formula, symmetry, system, functional, result
MgAu, -, "(110) film, about 9 Å thick, with Zn for the outermost Mg", PBE, density of electronic states g(E) within roughly 0.2 eV on either side of the Fermi level 0.358 states/eV per atom
Ti2ZrCN2, P3m1, "(11-20) surface, 9.3 Å film", LDA, density of electronic states g(E) within roughly 0.2 eV on either side of the Fermi level 0.447 states/eV per atom
Ge1 Nb1 Si1 Ti1, Cm, -, revPBE, density of electronic states g(E) within roughly 0.2 eV on either side of the Fermi level 0.459 states/eV per atom; ⟨vF⟩ 4.876 10⁵ m/s
germanium antimonide (GeSb), Fm-3m, "(0 0 1) face, thickness t = 11.4 Å", MS2, density of electronic states g(E) within roughly 0.2 eV on either side of the Fermi level 0.452 states/eV per atom
MnP-type PdGe, Pnma, -, PBE, density of electronic states g(E) within roughly 0.2 eV on either side of the Fermi level 0.238 states/eV per atom
titanium (Ti), -, "(11-20)-oriented slab, ~9 Å thick, outermost Ti replaced by Nb", PBEsol, density of electronic states g(E) within roughly 0.2 eV on either side of the Fermi level 1.575 states/eV per atom
ScVAl2, Pmmm, "(110) surface, 6.9 Å film", PBE, density of electronic states g(E) within roughly 0.2 eV on either side of the Fermi level 1.264 states/eV per atom
Al3 Pt2, -, "(10-10)-oriented slab, ~11 Å thick, outermost Al replaced by Si", PBE, density of electronic states g(E) within roughly 0.2 eV on either side of the Fermi level 0.328 states/eV per atom
Hf1 Mo1 Si1 (1 0 0), Pnma, thickness t = 10.4 Å, r2SCAN, density of electronic states g(E) within roughly 0.2 eV on either side of the Fermi level 0.585 states/eV per atom
Br6 Os1 Rb2, Fm-3m, -, WC, density of electronic states g(E) within roughly 0.2 eV on either side of the Fermi level 0.550 states/eV per atom; spin polarization P close to the Fermi level -97.01 %; maximum site-projected spin moment 1.295 Bohr magnetons
Al1 Cu1 Ni1 (0 1 0), Cm, thickness t = 5.5 Å, PBE, density of electronic states g(E) within roughly 0.2 eV on either side of the Fermi level 0.533 states/eV per atom
B1 Co1 Fe1 (1 1 0), Fmmm, thickness t = 5.3 Å, PBEsol, density of electronic states g(E) within roughly 0.2 eV on either side of the Fermi level 0.869 states/eV per atom; spin polarization P close to the Fermi level -46.28 %; maximum site-projected spin moment 2.595 Bohr magnetons